Simulation summary

Calculations on AuPd (Pmma) with GGA-PBEsol yield a density of electronic states g(E) within roughly 0.2 eV on either side of the Fermi level of 0.717 states/eV per atom, a Fermi-surface average of v_F of 4.015 10⁵ m/s, a Hill-averaged shear modulus G_H of 48.98 GPa, a Young's modulus (Voigt–Reuss–Hill average) of 135.2 GPa, an isotropic Poisson ratio (VRH) of 0.381 and a longitudinal sound speed in the polycrystalline material of 3.987 km/s. With PET-MAD-S 1.6 (machine-learned potential), we obtain for stannite CdAg2GeSe4 an enthalpy of formation of -0.4 eV/atom. Calculations on MnCo (Pm-3m) with mBEEF yield a net spin moment of 2.1 μB per atom. With r²SCAN, we obtain for Ba4H4At3Br (I4mm) an enthalpy of formation of -1.5 eV/atom. With HSE, we obtain for Sr2H3Br (P-3m1) a θ_D^el of 301.0 K. With GGA-PBEsol, we obtain for ThSi2-type yttrium disilicide a density of electronic states g(E) within roughly 0.2 eV on either side of the Fermi level of 0.409 states/eV per atom. Calculations on Hg4SeTe3 (I-42m) (lattice parameters set to Cd4SeTe3 values) with HISS+SOC yield a calculated E_g of 0.0 eV. Calculations on rhombohedral BiBa2SbO6 ((0001) biaxial strain, ε_∥ = +2%, ε_⊥ = 0) with GGA-PBEsol yield a calculated lowest direct band-gap energy E_dir of 2.554 eV.